Calculated properties

r²SCAN run on fluorine solute at the Σ11[1-10](113) symmetrical tilt grain boundary in face-centered cubic gold, solute on the Au site 2.5 Å away from the interface plane, boundary area of 0.71 nm² per solute atom (remark: this method missed its lab check) finished: segregation energy from a substitutional site in bulk Au (negative if bound) = 0.08 eV